Ba2GeO6Si in P2_1, #4
functional: GW (G0W0 from r2SCAN)
theoretical band gap: 6.53 eV

Au2LiZn4 in R-3m
functional: DFT-r2SCAN
volume: 16.0 Å³/atom